Simulation summary

DFT-r2SCAN gives He at an interstitial site in A15 niobium-germanium (remark: in a cell of 16 atoms) a binding energy of one added He atom of -2.92 eV and a volume that one added He atom takes up of 6.9 Å³.